{"compound": "Ge1 Ni1 Pt2", "space_group": "Fmmm", "system": "r2SCAN structure, axes a < b < c", "method": "PBEsol", "ballistic conductance per area (across the (001) plane) [×10¹⁵ S/m²]": 0.146, "ballistic conductance per area (across the (100) plane) [×10¹⁵ S/m²]": 0.133, "ballistic conductance per area (across the (010) plane) [×10¹⁵ S/m²]": 0.161, "ballistic conductance per area (across the (110) plane) [×10¹⁵ S/m²]": 0.160, "ballistic conductance per area (across the (101) plane) [×10¹⁵ S/m²]": 0.151, "ballistic conductance per area (across the (011) plane) [×10¹⁵ S/m²]": 0.160}
{"compound": "Nb3 S4", "space_group": "P63/m", "system": "r2SCAN structure", "method": "LAK", "ballistic conductance per area (across the (0001) plane) [×10¹⁵ S/m²]": 0.301, "ballistic conductance per area (across the (10-10) plane) [×10¹⁵ S/m²]": 0.0900, "ballistic conductance per area (across the (11-20) plane) [×10¹⁵ S/m²]": 0.0903, "ballistic conductance per area (across the (10-11) plane) [×10¹⁵ S/m²]": 0.279}
{"compound": "Ga1 Pd1 Y1", "space_group": "Pnma", "system": "r2SCAN structure, axes b < a < c", "method": "r2SCAN + spin-orbit coupling", "ballistic conductance per area (across the (001) plane) [×10¹⁵ S/m²]": 0.344, "ballistic conductance per area (across the (100) plane) [×10¹⁵ S/m²]": 0.498, "ballistic conductance per area (across the (010) plane) [×10¹⁵ S/m²]": 0.501, "ballistic conductance per area (across the (110) plane) [×10¹⁵ S/m²]": 0.520, "ballistic conductance per area (across the (101) plane) [×10¹⁵ S/m²]": 0.453, "ballistic conductance per area (across the (011) plane) [×10¹⁵ S/m²]": 0.470}
{"compound": "Pt3 Zr5", "space_group": "P63/mcm", "system": "r2SCAN structure", "method": "LAK", "ballistic conductance per area (across the (0001) plane) [×10¹⁵ S/m²]": 0.492, "ballistic conductance per area (across the (10-10) plane) [×10¹⁵ S/m²]": 0.242, "ballistic conductance per area (across the (11-20) plane) [×10¹⁵ S/m²]": 0.242, "ballistic conductance per area (across the (10-11) plane) [×10¹⁵ S/m²]": 0.448}
{"compound": "Ba3 Ge16 Ir4", "space_group": "I4/mmm", "system": "r2SCAN structure", "method": "r2SCAN + spin-orbit coupling", "ballistic conductance per area (across the (001) plane) [×10¹⁵ S/m²]": 0.176, "ballistic conductance per area (across the (100) plane) [×10¹⁵ S/m²]": 0.262, "ballistic conductance per area (across the (110) plane) [×10¹⁵ S/m²]": 0.255, "ballistic conductance per area (across the (101) plane) [×10¹⁵ S/m²]": 0.259, "ballistic conductance per area (across the (111) plane) [×10¹⁵ S/m²]": 0.253}
{"compound": "Zr2Ni2In", "space_group": "P4/mbm", "system": "r2SCAN structure", "method": "r²SCAN", "ballistic conductance per area (across the (001) plane) [×10¹⁵ S/m²]": 0.734, "ballistic conductance per area (across the (100) plane) [×10¹⁵ S/m²]": 0.326, "ballistic conductance per area (across the (110) plane) [×10¹⁵ S/m²]": 0.305, "ballistic conductance per area (across the (101) plane) [×10¹⁵ S/m²]": 0.680, "ballistic conductance per area (across the (111) plane) [×10¹⁵ S/m²]": 0.640}
{"compound": "B1 C1 Lu1 Ni1", "space_group": "P4/nmm", "system": "r2SCAN structure", "method": "PBEsol", "ballistic conductance per area (across the (001) plane) [×10¹⁵ S/m²]": 0.376, "ballistic conductance per area (across the (100) plane) [×10¹⁵ S/m²]": 0.311, "ballistic conductance per area (across the (110) plane) [×10¹⁵ S/m²]": 0.333, "ballistic conductance per area (across the (101) plane) [×10¹⁵ S/m²]": 0.330, "ballistic conductance per area (across the (111) plane) [×10¹⁵ S/m²]": 0.338}
{"compound": "Pd2 Si2 Y1", "space_group": "I4/mmm", "method": "r2SCAN + spin-orbit coupling", "remark": "not checked against measurements", "ballistic conductance per area (across the (001) plane) [×10¹⁵ S/m²]": 0.816, "ballistic conductance per area (across the (100) plane) [×10¹⁵ S/m²]": 0.557, "ballistic conductance per area (across the (110) plane) [×10¹⁵ S/m²]": 0.543, "ballistic conductance per area (across the (101) plane) [×10¹⁵ S/m²]": 0.619, "ballistic conductance per area (across the (111) plane) [×10¹⁵ S/m²]": 0.568, "ballistic conductance per area (mean over all planes) [×10¹⁵ S/m²]": 0.661}
{"compound": "Ge1 Rh1 Zr1", "space_group": "Pnma", "system": "r2SCAN structure, axes b < a < c", "method": "HSE06", "ballistic conductance per area (across the (001) plane) [×10¹⁵ S/m²]": 0.456, "ballistic conductance per area (across the (100) plane) [×10¹⁵ S/m²]": 0.350, "ballistic conductance per area (across the (010) plane) [×10¹⁵ S/m²]": 0.451, "ballistic conductance per area (across the (110) plane) [×10¹⁵ S/m²]": 0.431, "ballistic conductance per area (across the (101) plane) [×10¹⁵ S/m²]": 0.410, "ballistic conductance per area (across the (011) plane) [×10¹⁵ S/m²]": 0.473}
{"compound": "B1 Hf1 Rh3", "space_group": "Pm-3m", "system": "r2SCAN structure", "method": "HSE06", "remark": "its Fermi surface is small, so slight doping could change this greatly; it has a gap, or nearly one, in some functional, so may be no metal", "ballistic conductance per area (across the (001) plane) [×10¹⁵ S/m²]": 0.0101, "ballistic conductance per area (across the (110) plane) [×10¹⁵ S/m²]": 0.00990, "ballistic conductance per area (across the (111) plane) [×10¹⁵ S/m²]": 0.00983}
{"compound": "CaPd2P2", "space_group": "I4/mmm", "method": "LAK", "remark": "not checked against measurements", "ballistic conductance per area (across the (001) plane) [×10¹⁵ S/m²]": 0.654, "ballistic conductance per area (across the (100) plane) [×10¹⁵ S/m²]": 0.487, "ballistic conductance per area (across the (110) plane) [×10¹⁵ S/m²]": 0.499, "ballistic conductance per area (across the (101) plane) [×10¹⁵ S/m²]": 0.534, "ballistic conductance per area (across the (111) plane) [×10¹⁵ S/m²]": 0.514, "ballistic conductance per area (mean over all planes) [×10¹⁵ S/m²]": 0.565}
{"compound": "rutile-type iridium dioxide", "method": "r²SCAN", "remark": "not checked against measurements", "ballistic conductance per area (across the (001) plane) [×10¹⁵ S/m²]": 0.523, "ballistic conductance per area (across the (100) plane) [×10¹⁵ S/m²]": 0.687, "ballistic conductance per area (across the (110) plane) [×10¹⁵ S/m²]": 0.650, "ballistic conductance per area (across the (101) plane) [×10¹⁵ S/m²]": 0.579, "ballistic conductance per area (across the (111) plane) [×10¹⁵ S/m²]": 0.609, "ballistic conductance per area (mean over all planes) [×10¹⁵ S/m²]": 0.628}